Compound	Space group	Functional	Result
MnBaGe<sub>2</sub>Cl<sub>8</sub>	P-1, triclinic	r²SCAN+U+rVV10	volume per atom 27.0 A^3/atom
Rh<sub>3</sub>HfGe<sub>2</sub>	P6<sub>3</sub>/mmc, hexagonal	r²SCAN	shear modulus 76.4 GPa; elastic modulus (E) 204 GPa; Poisson's coefficient ν 0.34; density ρ 11.6 g cm⁻³; incompressibility K 206 GPa; elastic anisotropy index Aᵁ 0.08